Cs2TlAlF6 in Fm-3m; r2SCAN; electronic permittivity 2.48; lowest optical vibration at Γ 63 cm⁻¹; highest vibration at Γ, with the longitudinal shift 614 cm⁻¹
Be1 C1 Mg1 in P4/nmm; r2SCAN; electronic permittivity 7.89; lowest optical vibration at Γ 298 cm⁻¹; highest vibration at Γ, with the longitudinal shift 819 cm⁻¹; polar coupling factor 1/ε∞ − 1/ε0 0.0804